DFT results

* polar orthorhombic (Pca21) ZrO2, clamped to the polar phase's (011) plane at -1% biaxial strain, in its own lowest orientation: r²SCAN+rVV10 ECN of Zr 6.8, average length of bonds to Zr 2.141 Å, ECN of O 3.4, average length of bonds to O 2.139 Å
* tetragonal (P42/nmc) ZrO2 with S on 1.56% of the anion sites, stress-free, Zr32O63S cell: r²SCAN+rVV10 (remark: the tetragonal cell is distorted, and is tetragonal only on average) ECN of Zr 6.4, average length of bonds to Zr 2.147 Å, ECN of O 3.2, average length of bonds to O 2.146 Å, ECN of S 3.8, average length of bonds to S 2.485 Å